First-principles data

At the DD-PBE0 level, K2NaFeO3 (Cmme) shows a calculated widest gap near the Fermi level of 4.456 eV, a calculated gap between filled and empty levels of 4.456 eV and a largest spin moment on one atom of 3.828 μB. According to SevenNet-0 (machine-learned potential), Ti incorporated on the Hf sublattice (Ti_Hf) in GeHfY (P4/nmm, No. 129) (sublattice concentration 1/8) has a substitution energy of -0.10 eV. At the SevenNet-l3i5 (machine-learned potential) level, Hf substituting for Ti (site 1 of 2) in Ti6NbMoC4 (R3m) (1 in 12) shows a substitution energy of 0.07 eV. According to DFT-r2SCAN, Ag3AuCd2O8 (P-1, No. 2) has an energy of mixing from Ag2CdO4 and Au2CdO4 in the I41/a structure of -3.617 meV/atom. At the MACE-MPA-0 (machine-learned potential) level, Cu2MnNi (I4/mmm, No. 139) shows a lowest optical phonon at the zone centre (negative if imaginary) of 163.7 cm⁻¹. At the MACE-MPA-0 (machine-learned potential) level, Bi incorporated on the Sc sublattice (Bi_Sc) in N4Sc2Zr3 (P-3m1, No. 164) (sublattice concentration 1/8) shows a substitution energy of 7.53 eV. At the HSEsol level, CoGeSn (F-43m, No. 216) shows a calculated band gap of 0.00 eV. According to DFT (LDA), a neutral Ga-site vacancy (V_Ga) (site 4 of 6) in AlAsGa6P6 (R3m, No. 160) (simulation box of 42 atoms) has a calculated gap between filled and empty levels of 0.000 eV. At the HISS level, ordered CaZn2Ge0.5Si1.5 (P-4m2, No. 115) shows a density of states within about 0.4 eV of the Fermi level of 0.139 states/eV per atom. At the TASK level, Co2NiSi5Ta(11-20) surface (P3m1, No. 156) (7.6 Å slab) shows a density of states within about 0.2 eV of the Fermi level of 0.409 states/eV per atom. According to DFT (LDA), neutral antisite Au on the Ag sublattice (Au_Ag) (next to 4 Te) in Ag5AuTe8 (I-4, No. 82) (28-atom supercell, referenced to the pure elements) (remark: doubtful: it includes the strain energy of another functional's geometry) has a defect formation energy of 0.11 eV. At the DFT-r2SCAN level, Cd incorporated on the Co sublattice (Cd_Co) in Heusler AlCo2Nb (6.25% Cd-doped) shows a density of states within about 0.4 eV of the Fermi level of 0.271 states/eV per atom, a spin polarisation near the Fermi level of 34.39 %, a net spin moment of the cell of 15.81 μB and a largest spin moment on one atom of 1.281 μB. According to AM05, In substituting for Lu in M-type LuTaO4 (C2/c) (1 in 4) (remark: doubtful: it includes the strain energy of another functional's geometry) has a substitution energy of 5.74 eV. At the BEEF-vdW level, Ba3Ge2Mg(010) surface (Ibam, No. 72) (7.7 Å slab) shows a work function of 2.32 eV. At the r2SCAN+D3(BJ)-ATM level, BaCaCdSb2(100) surface (Cmc21, No. 36) (7.1 Å slab) shows an electron affinity of 3.17 eV. At the DFT-HSE06 level, CsRbNaAs (P63mc) shows an energy of formation of -0.36 eV per atom.